Simulation summary

compound; symmetry; system; functional; formation energy [eV/atom]
MoCaBa2O6; Fm-3m; -; r²SCAN; -2.95
GaN0.979Sb0.021; P63mc; disordered solid solution; r²SCAN; -0.59